Simulation summary

formula	case	method	mean screening shift of the Nb 3d5/2 core level [eV]
lithium niobite (LiNbO<sub>2</sub>)	element: Nb	DFT-r2SCAN	0.77